Calculated properties

[r²SCAN] RaGdCuS₃ [Cmcm]: electrons per atom (filled shells, Gd 5d) = 1.9, electrons per atom (filled shells, Gd 4f) = 7.1, band centre from the valence band top (filled shells, Gd 4f) = -4.56 eV, electrons per atom (filled shells, Cu 3d) = 9.7, band centre from the valence band top (filled shells, Cu 3d) = -1.64 eV, electrons per atom (filled shells, S 3p) = 5.0
[r²SCAN] Hf₂TiIn [P4/mmm]: colour CIELAB (L*) = 75, colour CIELAB (a*) = 5, colour CIELAB (b*) = -1, colour CIELAB (C*) = 5
[r²SCAN] NaAgCl₃ [R3̄c]: states at the Fermi level per eV per atom of its element (Ag 4d) = 0.57, states at the Fermi level per eV per atom of its element (Cl 3p) = 0.34
[r²SCAN] ScMoGe [Pnma]: resistivity times mean free path along worst axis = 34.2 ×10⁻¹⁶ Ω m²
[HSE] BiCu₃Cr₄O₁₂ [Im3̄]: sizes of the largest moments within atomic spheres (Cr) = 2.34 μB
[r²SCAN] V₅Mo₄Co [P4/mmm]: site moments (Co) = 1.51 μB
[r²SCAN] MgNiN [P4/mmm]: shear modulus = 80.3 GPa, Young's modulus = 202 GPa, Poisson ratio = 0.26, density = 4.67 g/cm³, hydrostatic bulk modulus = 125 GPa, universal anisotropy index = 1.7
[r2SCAN+rVV10] PtC10N2H8Br2Cl2 [P-1]: energy above hull = 287 meV/atom, cohesive energy = 4.78 eV/atom, density = 3.05 g/cm³, formation energy with spin-orbit coupling = -0.091 eV/atom
[HSE] GaSnAsO₆ [P3̄1c]: calculated least direct gap = 3.17 eV, calculated band gap with spin-orbit coupling = 3.13 eV, calculated least direct gap with spin-orbit coupling = 3.17 eV
[r2SCAN+rVV10] BaSe₂F₁₀ [C2/c]: mean Bader basin volume (Ba) = 22.7 Å³, mean Bader basin volume (Se) = 11.7 Å³, mean Bader basin volume (F) = 13.5 Å³
[r²SCAN] Pd₅Pt₇ [C2/m]: formation energy = 0.00 eV per atom
[r²SCAN] Mg3BeAl8O16 [P63mc]: r2SCAN gap without the coupling = 6.28 eV